fcc scandium by r2SCAN -> bare Drude plasma energy 3.65 eV, lowest plasmon frequency 5.30 eV, −ε1/ε2 at 633 nm 0.13, solar absorptance of an opaque sample 47 %, daylight transmission at 10 nm thickness 40 %, average interband ε₂ between 800 and 2500 nm 26
orthorhombic Y3Ag4Ge4 [Immm, No. 71] by r2SCAN -> bare Drude plasma energy 2.98 eV, lowest of the three principal unscreened plasma energies 2.18 eV, lowest plasmon frequency 14.34 eV, solar absorptance of an opaque sample 51 %, daylight transmission at 10 nm thickness 24 %, hyperbolic window width 0.00 eV